Computed values

- Ca3LaO4 [Pm-3m]: r²SCAN computed band gap 0.0 eV
- Na2SrMg2Ge2 [R-3m]: HSE06+D3 magnetic moment 0.0 μB/atom
- C14 Laves phase TmTc2: r²SCAN formation energy -0.3 eV/atom
- YGe2 [I41/amd], (103) surface: PBEsol surface energy 0.7 J/m2
- NaMgBr3 [R-3]: r2SCAN+rVV10 shear modulus 13 GPa, Young's modulus 33 GPa
- BiNbOF6 [Aem2]: r2SCANh magnetic moment 0.0 μB/atom
- zincblende manganese telluride: Boltzmann equation in r2SCAN+rVV10 share of the lattice thermal conductivity that is tunnelling between modes at 300 K by the Boltzmann equation in r2SCAN 0.97 %, mean width of the phonons, as a share of their frequency, at 300 K by the Boltzmann equation in r2SCAN 1.37 %
- Fe5Ga [Cmmm]: r²SCAN computed band gap 0.0 eV
- CaAl [Cmcm]: r2SCAN+rVV10 formation energy -0.3 eV/atom
- HgAs2 [P4_12_12], temperature: 600, bands: hse06, carriers: electrons, doping: 19: perturbation theory (r2SCAN) electronic permittivity, as AMSET was given it 16.1
- RuI3 [Pmmn]: r2SCAN+rVV10 bulk modulus 17 GPa
- Pb2SeS [R-3m], (10-14) surface: r²SCAN ionization potential 4.5 eV